{"formula": "Mo_3/β-Si3N4(10-10), NH2 density 4.5 nm⁻², NH density 4.5 nm⁻²", "case": "lowest form found, unreacted with the surface", "xc": "PBEsol", "remark": "the same calculation in r2SCAN+rVV10 missed its lab check; may include a change of the surface itself; rests on an intact structure that is metastable against reacting with the surface; a cluster changed between flat and heaped in this method; the flat form isn't level", "binding energy per atom relative to isolated adatoms (positive = bound) [eV]": 2.81, "detachment energy of one atom to an isolated adatom [eV]": 3.43, "ΔE per atom relative to bulk metal [eV]": 3.62, "Eb/n relative to isolated gas-phase atoms (positive = bound) [eV]": 3.50}
{"formula": "alpha-Al2O3", "case": "P interstitial defect (P_i), charge +3, no free-carrier scattering, 1e20 defects/cm³, 300 K, relaxation-time approximation", "xc": "PBEsol (partly with r²SCAN force constants) + T-matrix and Boltzmann transport", "remark": "the same calculation in r2SCAN missed its lab check on dopants that give free carriers; the defect's scattering is probably a little low", "frequency up to which the spectral thermal conductivity integrates to 50% of κ_lat [THz]": 3.7, "cutoff phonon mean free path for 50% accumulation of κ_lat [nm]": 70}
{"formula": "P at the Σ3 (112)[1-10] symmetric tilt grain boundary in fcc Ir", "case": "substituting for Ir 3.7 Å from the boundary plane, one solute atom per 0.72 nm²", "xc": "r²SCAN", "remark": "this method missed its lab check", "E_seg vs. substitutional solute in bulk Ir (E_seg < 0: segregation favored) [eV]": -0.25}
{"formula": "gaseous Te(iPr)⁺", "case": "triplet, cation of: isopropyltellurium", "xc": "B2GP-PLYP-D3(BJ)//ωB97X-D3(BJ)", "remark": "the singlet is spin-contaminated, so the true gap is probably about twice this", "ΔE(triplet → singlet) excluding zero-point energy [eV]": 0.38}
{"formula": "a-InGaZnO4", "case": "Ga atom (bonded to 4 O; 3.37 Å from the defect) at an O vacancy holding two H (charge 0; as two H on metals; the missing O was bonded to 2 Ga and 1 Zn; nearest metals Ga at 1.7 Å, Ga at 1.9 Å, Zn at 2.0 Å, Zn at 3.8 Å and In at 3.9 Å)", "xc": "r²SCAN", "remark": "not checked against measurements; a learned potential made the glass; with the core hole its sign may differ", "initial-state Ga 1s binding energy relative to the average for gallium in the defect-free film [eV]": -0.03, "initial-state ΔBE(Ga 1s) vs. the same atom without the defect [eV]": -0.01}
{"formula": "gas-phase dissociation SiCpF3⁻ → SiF3 + Cp⁻", "xc": "ωB97M-V//ωB97X-D3(BJ)", "remark": "not checked against measurements; the ion is at best metastable", "D(0 K) [eV]": 1.43}
{"formula": "short-circuited TaN(111)/wz-GaN(0001)/TaN(111) heterostructure with each electrode terminated by its N plane", "case": "8 cation planes thick, rock-salt TaN strained to fit the film, abrupt single-domain model", "xc": "RPBE on r²SCAN+rVV10 geometries", "remark": "not checked against measurements; an electrode reconstructed", "Ez in the film (+z along the out-of-plane polarization) [MV/cm]": -1.5}
{"formula": "CH3C(O)2CHC(CH3)O adsorbed on Ru(0001)", "xc": "rev-vdW-DF2", "remark": "this method missed its lab check", "reaction energy to form it from the gases CH4, H2O and H2 [eV]": 4.09}
{"formula": "Ca3Ag8", "sg": "Im-3m", "case": "r2SCAN structure", "xc": "r²SCAN + Boltzmann transport with a constant mean free path", "remark": "not checked against measurements", "orbital contribution to the transverse MR ratio (3-axis avg., B·λ = 100 T·nm) [%]": 6.9, "orbital contribution to the transverse MR ratio (3-axis avg., B·λ = 1000 T·nm) [%]": 160, "orbital LMR at B × MFP = 100 T nm (mean of three axes) [%]": 4.1, "orbital LMR at B × MFP = 1000 T nm (mean of three axes) [%]": 46}
{"formula": "TaCl5 adsorbed on Si(100)-(2×1), with one NH2 and one H on each dimer, and every NH2 on the same side of the row", "case": "coverage 0.85 per nm², intact", "xc": "rev-vdW-DF2//r²SCAN+rVV10", "remark": "not checked against measurements", "binding energy to the surface (negative if bound) [eV]": -1.49}
{"formula": "amorphous HfO2 with 6.7 OH per nm², after adsorbing 6.7 HCl per nm²", "case": "1.20 nm² cell", "xc": "r²SCAN+rVV10", "remark": "a rebuilt layer, which a real surface needn't reach; one patch of a glass that a learned potential made", "mean q_Bader(Hf) before modification, lifted surface Hf bonded to 3 added Cl atoms [e]": 2.74, "average Bader atomic charge after the modification, for lifted surface Hf bonded to 3 of the added Cl [e]": 2.63, "⟨d(Hf–O)⟩ before modification (unbroken back bonds, lifted surface Hf bound to 3 added Cl) [angstrom]": 2.046, "final mean length of the Hf–O back bonds that survive modification, for surface Hf lifted and bonded to 3 added Cl [angstrom]": 2.070}
{"formula": "two-atom system of uncharged Nb and Ag in free space", "case": "lowest electronic state found, relative to the separate atoms", "xc": "scalar-relativistic ωB97M-V", "remark": "not checked against measurements", "V(r = 0.3 Å) [eV]": 11305.0, "V(r = 0.35 Å) [eV]": 7768.3, "V(r = 0.4 Å) [eV]": 5382.6, "V(r = 0.45 Å) [eV]": 3806.2, "V(r = 0.5 Å) [eV]": 2783.9, "V(r = 0.6 Å) [eV]": 1594.9}